Compound  Symmetry  Case  Method  Remark  ⁹¹Zr anisotropic hyperfine coupling constant b (A∥ = a + 2b) [MHz]
monoclinic ZrO2  P21/c  vacancy of O, charge -1, spin 1/2, on the O site with 4 Zr at a mean 2.21 Å, about C1 symmetry, nucleus: Zr with 6 O at 2.07 to 2.26 Å, 3.43 Å from the atom with the most spin  PBEsol on HSE06 geometries  hardly checked against measurements for such a metal; the orbital term is left out, and may be large; the isotropic part lacks core polarization  -3.45